{"compound": "AgV2Ga4", "space_group": "I4/mmm", "method": "PBEsol", "lowest optical phonon at the zone centre (negative if imaginary) [cm⁻¹]": -37.76}
{"compound": "Ti-Pt-Cu-In compound Ti2PtCuIn2", "space_group": "P-6m2", "method": "LDA", "density of states within about 0.2 eV of the Fermi level [states/eV per atom]": 0.766}
{"compound": "ScYN2", "space_group": "Pmmn", "method": "r²SCAN", "hole mass (harmonic mean over directions) [m_e]": 0.369}
{"compound": "TiNbMoZn", "space_group": "P4mm", "method": "HSE06", "lowest optical phonon at the zone centre (negative if imaginary) [cm⁻¹]": 132.8}
{"compound": "Mn-Pt-Cu compound MnPtCu2", "space_group": "I4/mmm", "system": "under uniaxial strain of +4.5% in the [110] direction", "method": "r²SCAN", "computed band gap [eV]": 0.00}
{"compound": "GeTa3C3Sn", "space_group": "Amm2", "method": "r²SCAN", "lowest optical phonon at the zone centre (negative if imaginary) [cm⁻¹]": 75.97}
{"compound": "vanadium boride (VB2)", "space_group": "R-3m", "method": "RPA@r2SCAN", "formation energy [eV per atom]": -0.62, "measured": "VB2 (hexagonal, P6/mmm): formation enthalpy -203.9 kJ/mol, or -0.7044 eV/atom"}
{"compound": "barium lead vanadium oxide (BaPb2V6O18)", "space_group": "C2", "method": "HSE06", "formation energy [eV per atom]": -2.36}
{"compound": "K2HfCl2I4", "space_group": "C2/m", "method": "GW (G0W0@r2SCAN)", "computed smallest direct gap [eV]": 4.341}
{"compound": "strontium magnesium gold germanide (SrMgAu2Ge2)", "space_group": "P-3m1", "method": "r²SCAN", "formation energy [eV per atom]": -0.55}
{"compound": "CaAuSi", "space_group": "Pmma", "method": "optPBE-vdW", "remark": "doubtful: it includes the strain energy of another functional's geometry", "formation energy [eV per atom]": -0.61}
{"compound": "WNb3Se4Te4", "space_group": "P3m1", "method": "r²SCAN", "remark": "doubtful: it includes the strain energy of another functional's geometry", "formation energy [eV per atom]": -0.59}
{"compound": "cadmium oxide (CdO)", "space_group": "Fm-3m", "method": "r2SCAN+rVV10", "density [g/cm³]": 8.281, "mean distance to the nearest neighbour [Å]": 2.344, "lattice constant a [Å]": 4.687, "mean distance from the Cd site to its 4 nearest neighbours [Å]": 2.344, "measured": "density 8.15 g/cm³ (293 K, crystalline), a = 4.694 Å (NaCl structure, 298 K)"}
{"compound": "tetragonal BaO2", "space_group": "I4/mmm", "method": "PBEsol", "remark": "doubtful", "hole mass (harmonic mean over directions) [m_e]": 2.678}
{"compound": "Ag2GeSTe2", "space_group": "Cmc2_1", "method": "SCAN+rVV10", "remark": "doubtful: the gap is so narrow that the bands may be crossed or inverted", "computed band gap [eV]": 0.08}
{"compound": "TaSi2", "space_group": "Cmcm", "method": "HSE12s+SOC", "density of states within about 0.2 eV of the Fermi level [states/eV per atom]": 0.328}
{"compound": "silver cadmium sulfide (Ag2CdS4)", "space_group": "I4_1/a", "method": "HSE06", "computed smallest direct gap [eV]": 0.585}
{"compound": "TaB", "space_group": "Cmcm", "system": "+0.75% uniaxial strain along [001]", "method": "PBEsol", "density of states within about 0.2 eV of the Fermi level [states/eV per atom]": 0.208, "mean Fermi velocity [10⁵ m/s]": 6.579, "energy relative to the unstrained cell [meV/atom]": 0.916, "uniaxial stress, positive in tension [GPa]": 3.686}
{"compound": "Ba3GeO5", "space_group": "P-43m", "method": "PBEsol+D3", "volume [Å³ per atom]": 18.7}
{"compound": "titanium niobium vanadium nitride (TiNbVN3)", "space_group": "Cm", "method": "r2SCAN+SOC", "density of states within about 0.2 eV of the Fermi level [states/eV per atom]": 0.573}
{"compound": "scandium platinum zinc silicide (Sc3PtZn3Si2)", "space_group": "P-62m", "method": "LDA", "density of states within about 0.2 eV of the Fermi level [states/eV per atom]": 0.417}
{"compound": "Mg-Sc-Al compound Mg2ScAl", "space_group": "P4/mmm", "method": "LDA", "lowest optical phonon at the zone centre (negative if imaginary) [cm⁻¹]": 198.5}
{"compound": "LiAgGa2Se3Te", "space_group": "P1", "method": "r²SCAN", "hole mass (harmonic mean over directions) [m_e]": 0.410}
{"compound": "Sb2SSeTe", "space_group": "P2_1/m", "system": "biaxial ε_∥ = +1%, (010) plane", "method": "HSE06+D3(BJ)", "computed band gap [eV]": 0.26}